ZnSbO3F in Cm, monoclinic / r2SCAN+rVV10 / volume 11.3 Å³ per atom
Ti2PTe2 in P-3m1, trigonal / r2SCAN+rVV10 / volume 22.3 Å³ per atom
In7MnZnAg7Te12Se4 in P1, triclinic / r2SCAN+rVV10 / volume 31.4 Å³ per atom
Hf4AgHg2N2 in P2/m / r2SCAN / volume 16.9 Å³ per atom
MoY2O5 in C2/m, monoclinic / r2SCAN / volume 13.2 Å³ per atom
Al5Lu2GdO12 in I-42d, tetragonal / r2SCAN+rVV10 / volume 10.6 Å³ per atom
MgCs2Br2Cl2 in I4/mmm, tetragonal / r2SCAN / volume 33.8 Å³ per atom
AlVSi10C12 in P-42m, tetragonal / r2SCAN / volume 10.6 Å³ per atom